Simulation summary

1. MoOBr₂ adsorbed on tetragonal MoSi₂(110) with mixed Mo/Si termination: rev-vdW-DF2 shortest Mo–Si bond length between adsorbate and surface 2.28 Å, nearest-neighbor distance from adsorbate Mo to surface Mo 2.74 Å, shortest Br–Mo bond length between adsorbate and surface 2.66 Å, shortest O–Si bond length between adsorbate and surface 1.75 Å, shortest O–Mo bond length between adsorbate and surface 2.11 Å, d_max(Mo-Br) within the adsorbate 2.82 Å